Computed values

formula & case & functional & Cu–Cu distance across the most strained bond at 0% strain [Å] & max. cavity radius r_max (to nearest nucleus, ε = 0%) [Å] \\
\hline
interstitial C at the Σ5 (210)[001] symmetric tilt grain boundary in fcc Cu & one C atom per 0.14 nm² of boundary, pulled along its normal at 0 K with the lateral lattice held, 30-site bicrystal 3.6 Å across at its narrowest with boundaries 12 Å apart, strain counted from the clean bicrystal's length & r2SCAN & 2.57 & 1.8 \\